{"compound": "clean Ga-adatom GaN(0001)-(2×2) surface", "system": "reaction AsH3(g) → AsH2* + H* (dissociative adsorption; AsH2 goes to the Ga rest atom and H to the Ga adatom) at an adatom and the nearest rest atom (bare Ga and bare Ga), A = 1.05 nm² per surface cell", "method": "r2SCAN+rVV10", "TS distance between the As and Ga atoms that become bonded [Å]": 2.46, "TS distance between the H and Ga atoms that become bonded [Å]": 2.08, "transition-state interatomic distance of the As–H bond broken in the reaction [Å]": 1.74, "lower bound on the imaginary frequency of the transition state [cm-1]": 773}